PBEsol (partly with r2SCAN force constants) + T-matrix and Boltzmann transport gives a Pt_Ga center in ZnInGaO4 (R3m) (ordered model, q = -1, Pt relaxed off-site, without phonon–carrier scattering, n_def = 1×10²⁰ cm⁻³, T = 300 K, BTE-RTA) (remark: the same calculation in r2SCAN missed its lab check on dopants that give free carriers; the defect's scattering is probably a little low; the real, disordered material conducts heat much less well) a 50% accumulation frequency of the lattice thermal conductivity of 1.2 THz and a phonon mean free path at 50% cumulative thermal conductivity of 240 nm.
r2SCAN + T-matrix and Boltzmann transport predicts that a N_i center in 4H-SiC (P63mc) (4H polytype, -1 charge state, defect concentration 1×10²⁰ cm⁻³, free-carrier scattering neglected, RTA at 300 K) (remark: this method missed its lab check on dopants that give free carriers; the defect's scattering is probably a little low) has a 50% accumulation frequency of the lattice thermal conductivity of 2.6 THz and a phonon mean free path at 50% cumulative thermal conductivity of 1400 nm.